{"formula": "c-boron nitride", "case": "nearest-neighbor Si(B)–Vac(N) pair, charge 0, spin 1, about C3v symmetry, nucleus: N with 4 B at 1.54 to 1.57 Å, 2.8 Å from the atom with the most spin, mean of 6 alike", "xc": "DD-PBE0 on HSE06 geometries", "remark": "the sign means little, as η is near 1", "¹⁴N nuclear quadrupole coupling constant [MHz]": 0.21}
{"formula": "Ni at the Σ5 (310)[001] symmetric tilt grain boundary in fcc Al", "case": "0.99 solute atoms per nm²", "xc": "DFT-PBEsol", "remark": "the same calculation in r2SCAN missed its lab check", "segregation energy at the most favorable segregation site, referenced to the lowest-energy bulk Al site (negative means segregation is favorable) [eV]": -0.97}
{"formula": "gaseous CaBr2", "case": "name: calcium dibromide", "xc": "binary-encounter-Bethe (BEB) theory on G0W0 levels//ωB97X-D3(BJ)", "remark": "not checked against measurements", "total ionisation cross section σ_ion for 12 eV electrons [Å²]": 1.37, "total ionisation cross section σ_ion for 15 eV electrons [Å²]": 4.11, "total ionisation cross section σ_ion for 20 eV electrons [Å²]": 7.42, "total ionisation cross section σ_ion for 30 eV electrons [Å²]": 11.0, "total ionisation cross section σ_ion for 50 eV electrons [Å²]": 12.8, "total ionisation cross section σ_ion for 70 eV electrons [Å²]": 12.5}
{"formula": "CH3CH2OH* dissociation to CH3CHOH* + H* on Cl/Mo(110) with 8.9 Cl atoms/nm²", "case": "surface cell area 1.12 nm²", "xc": "rev-vdW-DF2", "remark": "not checked against measurements; the layer rearranges into a higher form than its reference, and a lower one may exist; an adsorbed state may be short-lived", "reaction energy with each species adsorbed separately [eV]": 1.25}
{"formula": "an O vacancy in amorphous In-Ga oxide (In:Ga = 3:1)", "case": "180-atom sample no. 6", "xc": "HSE06 (relaxed in HSE06) + transition-state theory with r²SCAN prefactors", "remark": "a learned potential made the glass; not checked against measurements; corrected for the glass's own relaxation", "lg(D0 / cm² s⁻¹), charge state +2, Arrhenius fit over 100–400 °C": -0.9}
{"formula": "IrH(PF3)4* dissociation to Ir(PF3)4* + H* on O/Ir(111) with 5.0 O atoms/nm²", "case": "surface cell area 1.61 nm²", "xc": "rev-vdW-DF2", "remark": "this method puts whole depositions too far uphill; a pose with a barely broken bond is lower; an adsorbed state may be short-lived", "reaction energy with each species adsorbed separately [eV]": 0.13}
{"formula": "vanadium aluminium carbide", "sg": "No. 194", "case": "iron diffusion via vacancies, substitutional on the Al site, paired with V_Al", "xc": "DFT-r2SCAN", "μ(Fe) in the lowest-energy state [μ_B]": 2.88, "relaxation volume in the lowest-energy state [Å3]": -2.0, "shortest Fe-V distance in the lowest-energy state [Å]": 2.71, "shortest Fe-Al distance in the lowest-energy state [Å]": 2.82}
{"formula": "silicon (001) (clean, 2x1 reconstruction)", "case": "band of the bend of SiH bonded to B, C and two Si (the lower in wavenumber of 2 such; one mode per cell) at the reacting site after the step BH3(g) → BH2* + H* (at the two atoms of one dimer (bare Si and bare C)), cell area 2.4 nm²", "xc": "r²SCAN+rVV10", "remark": "the product may have lower forms", "harmonic frequency [cm-1]": 636, "harmonic wavenumber with deuterium substituted for hydrogen [cm-1]": 460}
{"formula": "carborundum", "sg": "No. 216", "case": "Mg_Si at the Si core of the Lomer edge dislocation, Burgers vector 1/2⟨110⟩, line along ⟨110⟩, glide plane (001), core structure: 5/7 ring, one defect per 12.3 Å of line", "xc": "HSE06 on r²SCAN geometries", "remark": "not checked against measurements; the crystal between the cell's cores is strongly sheared", "ground-state charge of the core-segregated defect with EF at the middle of the band gap [e]": -1, "ground-state charge of the defect in bulk material away from the dislocation, EF at the middle of the band gap [e]": -1, "0/-1 charge-state transition energy at the dislocation core, referenced to the bulk valence band edge [eV]": 0.90, "-1/-2 charge-state transition energy at the dislocation core, referenced to the bulk valence band edge [eV]": 1.53, "(+1/0) transition level above the bulk valence band maximum for the defect in bulk material [eV]": 0.48, "(0/-1) transition level above the bulk valence band maximum for the defect in bulk material [eV]": 0.80}
{"formula": "diffusion of the pair of substitutional Al and a vacancy on Si sites in bulk tetragonal WSi2", "xc": "RPBE", "remark": "the same calculation in r2SCAN missed its lab check", "activation barrier for migration [eV]": 0.61}
{"formula": "reaction CN* → C* + N* on Al/Co-terminated CoAl(110) precovered with 6.6 AlCl per nm²", "case": "surface cell area 0.91 nm²", "xc": "optB88-vdW//rev-vdW-DF2", "remark": "not checked against measurements; an adsorbed state may be short-lived", "reaction energy with each species adsorbed separately [eV]": 0.46}
{"formula": "Si–H bond cleavage by water, assisted by aqueous H3PO4, in Si(SiH3)(OH)2-H (a cluster model of Si)", "case": "extra explicit waters: 3, etchant: 1 M, mechanism: associative", "xc": "ωB97M-V/C-PCM//B3LYP-D4", "remark": "this method missed its lab check", "ΔG‡(25 °C, largest rise from reactants or any earlier minimum) [kJ/mol]": 92.3, "log10(k_Eyring/s⁻¹) per bond at 25 °C with 1 mol/L etchant": -3.4}